DFT results

formula  case  method  remark  result
Al(CH3CH(CH2)CH3)2* + CuCl* → Al(CH3CH(CH2)CH3)2Cl* + Cu* over the η2-CuAl(001) surface terminated by Al and Cu (cell axes b < c < a)  -  optB88-vdW//rev-vdW-DF2  this method puts whole depositions too far uphill  reaction energy E_rxn, non-interacting separate adsorbates -0.10 eV
hydrogen-passivated Si(100)-2×1 surface with one hydrogen atom on each dimer atom  etch step (*Si)2(*SiH)Si• + HF(g) → (*Si)2(*SiH)SiF + H(g) (the dangling bond taking F from HF), 1.18 nm² supercell  HSE06-D3(BJ)//r2SCAN+rVV10  not checked against measurements  relative energy of the separated products (separated reactants = 0) 0.24 eV
RhO_ads → Rh_ads + O_ads on the (100) surface of rhodium  -  RPBE//rev-vdW-DF2  this method puts whole depositions too far uphill  reaction energy E_rxn, non-interacting separate adsorbates -0.13 eV
the reaction Cu(CH3CH(CH2)CH3)* + H* → Cu* + CH3CH(CH3)CH3* on Al/Cu-terminated θ-CuAl2(101)  -  rev-vdW-DF2  this method puts whole depositions too far uphill; a bond is so stretched that an adsorbate may be little more than its pieces  reaction energy E_rxn, non-interacting separate adsorbates -0.48 eV
amorphous SiO2 with 4.1 OH per nm²  reaction (O)2ZrCl2* + H2O → (O)2ZrCl(OH)* + HCl (co-reactant's ligand exchange; following O-H* + ZrCl4 → O-ZrCl3* + HCl and then O-H* + O-ZrCl3* → (O)2ZrCl2* + HCl; the grafted Zr is bonded to two O and one OH of the surface), 1.45 nm² cell  r2SCAN+rVV10  not checked against measurements; one patch of a glass that a learned potential made  ΔE from infinitely separated reactants to infinitely separated products 0.40 eV; reaction energy at the best site found, after byproduct desorption and relative to the separated reactants 0.27 eV; reaction energy from isolated reactants to adsorbed products (before desorption) -0.20 eV; volatile by-product desorption energy 0.60 eV
reaction Hf(CH3O)(MeCp)(CH3)* → Hf(CH3O)(MeCp)* + CH3* on Si-terminated HfSi(210) (axes b < c < a)  -  rev-vdW-DF2  this method puts whole depositions too far uphill  reaction energy E_rxn, non-interacting separate adsorbates 0.54 eV
clean GaP(001)-(2×4) mixed-dimer reconstruction  reaction Si2H6(g) → SiH3* + SiH3* (dissociative adsorption; SiH3 goes to the Ga atom and SiH3 to the P atom) at the two atoms of one dimer (bare Ga and bare P), 2.36 nm² surface cell  rev-vdW-DF2//r2SCAN+rVV10  not checked against measurements; the path's product lies well above the lowest  reaction energy ΔE (separated reactants → product) 0.06 eV
the reaction C2H4* → 2 CH2* on Al-terminated Ni2Al3(10-11)  -  rev-vdW-DF2  not checked against measurements  reaction energy E_rxn, non-interacting separate adsorbates -0.23 eV